First-principles data

Calculations on Cs2Zr27Bi18N18 in P3m1, trigonal with r²SCAN yield a volumetric mass density of 7.63 g/cm3, an energy above the convex hull of competing phases of 70 meV/atom, a crystal binding energy relative to isolated atoms of 5.53 eV per atom and a density of states at the Fermi energy of 0.34 per eV per atom.
With r²SCAN+rVV10, we obtain for NbW2Se2S3Cl in R3m a volumetric mass density of 7.16 g/cm3, an energy above the convex hull of competing phases of 26 meV/atom and a crystal binding energy relative to isolated atoms of 5.38 eV per atom.
Calculations on BaThSbS in P4/nmm with LDA yield a volumetric mass density of 7.16 g/cm3, an energy above the convex hull of competing phases of 33 meV/atom and a density of states at the Fermi energy of 0.44 per eV per atom.
With r²SCAN, we obtain for WFeAl2Si2 in F222, orthorhombic a volumetric mass density of 7.36 g/cm3 and a crystal binding energy relative to isolated atoms of 5.02 eV per atom.